Computed values

4H-SiC(0001), with one OH on each top Si atom, recoil ejection of OH from the surface, one run with OH recoiling as a unit at an initial 6.957 eV along the outward normal, bound to the surface by 1 O–Si bond, its O starting 0.41 Å below the uppermost atom, 0.98 nm² supercell at 0 K by r²SCAN molecular dynamics -> outward z-displacement of OH at time 6.34 fs 0.53 Å, outward z-displacement of OH at time 13.87 fs 1.05 Å, outward z-displacement of OH at time 22.73 fs 1.53 Å, outward z-displacement of OH at time 33.23 fs 2.00 Å, outward z-displacement of OH at time 46.73 fs 2.52 Å, outward z-displacement of OH at time 61.73 fs 3.04 Å
hydroxylated α-Al2O3(0001), with 15.3 bridging OH per nm², recoil ejection of OH from the surface, OH launched as a whole with 8.56 eV along the outward normal, its O having 2 bonds to surface Al and lying 0.86 Å below the outermost atom, 1.37 nm² surface cell, T = 0 K, single trajectory by r²SCAN molecular dynamics (remark: the fragment may still share charge with the slab where its flight was stopped) -> outward z-displacement of OH at time 49.03 fs 3.54 Å, outward z-displacement of OH at time 57.86 fs 4.00 Å